{"compound": "a-InGaZnO4", "system": "O atom (neighbours Ga at 1.81 Å (which has 4 O), In at 2.17 Å (5 O), In at 2.21 Å (6 O); 3.6 Å from the defect) at an O vacancy holding one H (charge 0; as H on metal; the missing O was bonded to 2 In, 1 Ga and 1 Zn; nearest metals In at 1.9 Å, In at 2.1 Å, Zn at 2.2 Å, Ga at 3.3 Å and Ga at 3.4 Å)", "method": "HSE06 on r2SCAN geometries", "remark": "a learned potential made the glass; it may ionize in a larger cell; this form is never the stable one in HSE06", "net s spin on the atom (in its PAW sphere) [electrons]": 0.007, "net p spin on the atom (in its PAW sphere) [electrons]": 0.056}